Computed values

ZrNbSe3Te in Pm, -1.5% biaxial strain in the (001) plane; r2SCAN+rVV10; theoretical band gap 0.0 eV